First-principles data

crystal & case & functional & remark & result \\
\hline
NH$_{2}$/NiAl(100) adlayer system with Al termination & A = 1.0 nm² & r2SCAN+rVV10//rev-vdW-DF2 & not checked against measurements; a forced packing, past saturation & E$_{f}$ per adsorbate at 16.1 nm⁻² (average, referenced to NH$_{3}$(g) and H$_{2}$(g)) -0.28 eV \\
Si adlayer on θ-CuAl$_{2}$(101) (Al/Cu termination) & A = 1.41 nm² & RPBE//rev-vdW-DF2 & not checked against measurements & E$_{f}$ per adsorbate at 0.7 nm⁻² (average, referenced to SiH$_{4}$(g) and H$_{2}$(g)) 0.11 eV; E$_{f}$ per adsorbate at 4.3 nm⁻² (average, referenced to SiH$_{4}$(g) and H$_{2}$(g)) -0.18 eV \\
adlayer of CH$_{3}$O on Al-terminated D023-ZrAl$_{3}$(110) & A = 1.47 nm² & RPBE//rev-vdW-DF2 & not checked against measurements; the surface itself rearranges; at best metastable in rev-vdW-DF2; may be far too high, as forms that rebuild the surface were set aside & coverage-dependent average formation energy per adsorbate, θ = 12.2 nm⁻², relative to CH$_{4}$, H$_{2}$O and H$_{2}$ in the gas phase 0.98 eV; coverage-dependent average formation energy per adsorbate, θ = 16.3 nm⁻², relative to CH$_{4}$, H$_{2}$O and H$_{2}$ in the gas phase 2.13 eV \\
an adlayer of CH3C on Al-terminated Ni2Al3(10-11) & 1.21 nm² cell & RPBE//rev-vdW-DF2 & not checked against measurements & E$_{f}$ per adsorbate at 0.8 nm⁻² (average, referenced to CH$_{4}$(g) and H$_{2}$(g)) 1.52 eV; E$_{f}$ per adsorbate at 4.1 nm⁻² (average, referenced to CH$_{4}$(g) and H$_{2}$(g)) 1.71 eV; E$_{f}$ per adsorbate at 5.0 nm⁻² (average, referenced to CH$_{4}$(g) and H$_{2}$(g)) 2.01 eV; E$_{f}$ per adsorbate at 5.8 nm⁻² (average, referenced to CH$_{4}$(g) and H$_{2}$(g)) 2.21 eV; E$_{f}$ per adsorbate at 8.3 nm⁻² (average, referenced to CH$_{4}$(g) and H$_{2}$(g)) 2.75 eV \\
CN adlayer on the Al/Ru-terminated RuAl(110) surface & A = 1.01 nm² & RPBE//rev-vdW-DF2 & not checked against measurements & coverage-dependent average formation energy per adsorbate, θ = 10.9 nm⁻², relative to CH$_{4}$, NH$_{3}$ and H$_{2}$ in the gas phase 3.17 eV; coverage-dependent average formation energy per adsorbate, θ = 11.8 nm⁻², relative to CH$_{4}$, NH$_{3}$ and H$_{2}$ in the gas phase 3.37 eV \\
EtCp/CoSi$_{2}$(110) (Co/Si-terminated) & A = 1.21 nm² & r2SCAN+rVV10//rev-vdW-DF2 & not checked against measurements; lies above a mixture of thinner and denser layers in rev-vdW-DF2 & E$_{f}$ per adsorbate at 4.1 nm⁻² (average, referenced to CH$_{4}$(g) and H$_{2}$(g)) 7.44 eV \\
CN-covered Al/Cu-terminated η2-CuAl(001) surface (axes b < c < a) & A = 1.23 nm² & r2SCAN+rVV10//rev-vdW-DF2 & not checked against measurements; the surface itself rearranges; may be far too high, as forms that rebuild the surface were set aside & coverage-dependent average formation energy per adsorbate, θ = 9.7 nm⁻², relative to CH$_{4}$, NH$_{3}$ and H$_{2}$ in the gas phase 2.89 eV \\
adlayer of hfac on Ir(100) & 1.86 nm² cell, hfac: hexafluoroacetylacetonate & RPBE//rev-vdW-DF2 & not checked against measurements; a forced packing, past saturation & E$_{form}$ per adsorbate (average), coverage 3.2 nm⁻², gas-phase references H$_{2}$O, CH$_{4}$, HF and H$_{2}$ 12.70 eV; E$_{form}$ per adsorbate (average), coverage 3.8 nm⁻², gas-phase references H$_{2}$O, CH$_{4}$, HF and H$_{2}$ 13.74 eV \\
atomic nitrogen adsorbed as a layer on Si/Ti-terminated Ti$_{5}$Si$_{3}$(0001) & A = 1.44 nm² & rev-vdW-DF2 & not checked against measurements; the program warned about an electronic state & integral formation energy per adsorbate at 0.7 nm⁻², referred to gaseous N$_{2}$ -4.34 eV \\
an adlayer of SiCl on Rh(100) & 1.16 nm² cell & RPBE//rev-vdW-DF2 & at best metastable in rev-vdW-DF2; a forced packing, past saturation & coverage-dependent average formation energy per adsorbate, θ = 11.2 nm⁻², relative to SiH$_{4}$, HCl and H$_{2}$ in the gas phase -1.88 eV \\
an adlayer of NiCp on Ni/Si-terminated NiSi(010) (axes b < a < c) & 1.73 nm² cell & rev-vdW-DF2 & not checked against measurements & adsorbate formation energy averaged over the layer, 0.6 nm⁻², with chemical potentials set by Ni(s), CH$_{4}$(g) and H$_{2}$(g) 3.86 eV; adsorbate formation energy averaged over the layer, 1.2 nm⁻², with chemical potentials set by Ni(s), CH$_{4}$(g) and H$_{2}$(g) 4.19 eV; adsorbate formation energy averaged over the layer, 1.7 nm⁻², with chemical potentials set by Ni(s), CH$_{4}$(g) and H$_{2}$(g) 4.27 eV; adsorbate formation energy averaged over the layer, 2.3 nm⁻², with chemical potentials set by Ni(s), CH$_{4}$(g) and H$_{2}$(g) 4.32 eV; adsorbate formation energy averaged over the layer, 2.9 nm⁻², with chemical potentials set by Ni(s), CH$_{4}$(g) and H$_{2}$(g) 4.42 eV; adsorbate formation energy averaged over the layer, 3.5 nm⁻², with chemical potentials set by Ni(s), CH$_{4}$(g) and H$_{2}$(g) 4.55 eV \\